First-principles data

[transition-state theory with Eckart tunneling on ωB97M-V//ωB97X-D3(BJ)] the gas-phase silylation AlH(CH3)2 + SiH4 → AlH(SiH3)(CH3) + CH4 (remark: not checked against measurements): log₁₀ of the second-order rate constant (cm³ molecule⁻¹ s⁻¹) in the infinite-pressure limit at 100 °C = -31.8, log₁₀ of the second-order rate constant (cm³ molecule⁻¹ s⁻¹) in the infinite-pressure limit at 200 °C = -27.9, log₁₀ of the second-order rate constant (cm³ molecule⁻¹ s⁻¹) in the infinite-pressure limit at 300 °C = -25.2, log₁₀ of the second-order rate constant (cm³ molecule⁻¹ s⁻¹) in the infinite-pressure limit at 400 °C = -23.2
[r²SCAN+rVV10] bare Si(111), with adatoms and rest atoms (2×2), surface Si atom (bonded to 3 Si, and to Cl of the adsorbate; 1.2 Å below the adsorbate-free surface's top heavy atom) beside reacted HfCl4 (split into Cl3Hf (on Si) and Cl (on Si)), surface concentration Γ = 0.65 nm⁻² (remark: the real surface's full reconstruction is left out; other products may be lower): length of the Si–Si bond = 2.34 angstrom, length of the Si-Cl bond to the adsorbed species = 2.09 angstrom
[RPBE] W in Im-3m, stretched equally in all directions within (110), thickness unconstrained (remark: not checked against measurements; in r2SCAN an instability sets in before the peak): first-peak true stress of the perfect crystal in biaxial tension = 27.5 GPa, biaxial engineering strain at peak stress = 10.8 %
[HSE06 (relaxed in HSE06)] one N atom replacing one O atom in a-InGaZnO4, at an O site originally bonded to Ga at 1.88 Å, Zn at 2.06 Å, Ga at 2.15 Å, In at 2.18 Å, Fermi level at the conduction band minimum, against ½N2 and ½O2 (remark: a learned potential made the glass; not checked against measurements, and a related check on crystals missed; one site in one model; may include the glass's own relaxation; includes a lasting rearrangement of the glass): energy required to form the defect in charge state +1 = 5.62 eV
[DFT (r2SCAN)] layered hexagonal phase of AlN containing calcium at 4.17% and zirconium at 4.17% of the cation sites, constrained to stay flat, fully relaxed, single Al44Ca2Zr2N48 SQS (remark: not checked against measurements): ΔE relative to wurtzite = 208.7 meV per formula unit
[DFT (r2SCAN)] Tm-substituted polar orthorhombic ZrO2 with Tm on 12.5% of cation sites and 3.12% of the O sites vacant to compensate it, fully relaxed, single Zr28Tm4O62 SQS (remark: not checked against measurements; the polar phase is strongly distorted): cell length a = 5.269 angstrom, cell parameter b = 5.116 angstrom, unit-cell parameter c = 5.142 angstrom
[hybrid DFT (HSE06)] HfSiO4 in I41/amd, interstitial H next to interstitial H, charge -1, spin 1/2, about C2 symmetry, nucleus: Si with 4 O at 1.63 to 1.64 Å, 2.22 Å from the atom with the most spin, mean of 2 alike (remark: this charge is never the stable one; the isotropic part lacks core polarization): smallest-magnitude principal value of the ²⁹Si hyperfine tensor = 6.18 MHz, ²⁹Si A-tensor principal component of second-largest magnitude = 8.88 MHz, largest-magnitude principal value of the ²⁹Si hyperfine tensor = 9.05 MHz
[PBEsol (partly with r²SCAN force constants) + T-matrix] 4H-SiC in P6_3mc, point defect Cl_C, polytype 4H, h site of the C sublattice, defect charge +3 (remark: not checked against measurements; the defect's scattering is probably a little low; a weak resonance can come from the cell's size; from a small supercell, whose images affect the defect strongly): resonance frequency for phonon scattering = 6.2 THz
[LAK on r²SCAN geometries] amorphous 1:1:4 indium-gallium-zinc oxide, O atom (bonded to 1 In and 3 Zn; 2.78 Å from the defect) at an O vacancy (charge +2; the missing O was bonded to 1 In and 3 Zn; nearest metals Zn at 1.9 Å, Zn at 2.1 Å, In at 2.2 Å, Zn at 2.5 Å and Zn at 3.6 Å) (remark: such values missed their lab check; a learned potential made the glass): ¹⁷O QCC (C_Q) = -1.22 MHz
[ωB97M-V/SMD//B3LYP-D4] the aqueous cleavage of the In-N bond of InCl2(H2O)-NH2 (a cluster model of InN) by OH⁻, 3 further explicit waters, etchant at 1 mol/L, hydrolysis (remark: this method missed its lab check; the metal has fewer neighbors than in many solids, so may react far more easily than its film; the metal may hold too few waters; ωB97M-V's barriers on metals are below measured ones): free energy of activation ΔG_act (25 °C, max. rise from reactants or any prior minimum) = 41.3 kJ mol⁻¹, log10(k_Eyring/s⁻¹) per bond at 25 °C with 1 mol/L etchant = 5.6
[PBEsol on r²SCAN geometries] interstitial Ir in amorphous Ir45Ta55, relaxed from the largest voids, site-averaged (remark: the same calculation in r2SCAN missed its lab check; a learned potential made the glass; single hops understate the barrier to diffusion): lowest single-hop migration barrier = 1.60 eV
[LDA on r²SCAN+rVV10 geometries] slab model of the orthorhombic Pca21 HfO2 (100) surface (free-standing, 7 cation layers), polar axis along c, clean surfaces (remark: not checked against measurements): surface energy σ (mean of both faces) = 1.9 J m-2, energy with respect to the bulk monoclinic (P21/c) phase = 479.6 meV per cation, bulk energy difference ΔE, parent phase minus monoclinic (P21/c) phase = 48.6 meV per cation, absolute electrostatic potential energy difference between the vacuum regions on either side of the slab = 0.01 eV
[ωB97M-V without VV10//ωB97X-D3(BJ)] gaseous NbF5(C2H4), name: (ethylene)pentafluoroniobium: dipole moment = 2.38 D
[ωB97X-D3(BJ)] gaseous SnCl3(NSi2H6), name: trichloro(disilylamido)tin: zero-point vibrational energy (ZPVE) = 1.678 eV
[ωB97M-V//ωB97X-D3(BJ)] the gas-phase dissociative electron attachment e⁻ + WF(NH2) → WF + NH2⁻ (remark: not checked against measurements; a ground state's spin is unsure): thermochemical threshold Eth(0 K) = 3.97 eV
[PBEsol ΔSCF on r²SCAN+rVV10 geometries] adsorbate-free Co (0001) facet, Mo atom (in C5MoO5; bonded to 5 C and O, and to 2 Co of the surface) of reacted Mo(CO)6 (split into C5MoO5 (on Co) and CO (on Co)), surface concentration Γ = 1.19 nm⁻² (remark: not checked against measurements; other products may be lower; less sure for a transition metal in a compound): Mo 3d5/2 chemical shift ΔEB referenced to Mo with 6 C neighbours in hexacarbonylmolybdenum vapour after adding the work function of the surface without the adsorbate = -1.95 eV